First-principles data

## 180°-twisted ZrSe2 bilayer with AbC CbA stacking, site order: bottom to top, uppercase = anion
r²SCAN+rVV10 results
remark: not checked against measurements
ΔE vs. AbC AcB stacking: 68.98 meV per unit cell
perpendicular distance between facing atomic planes of neighbouring layers: 3.686 Å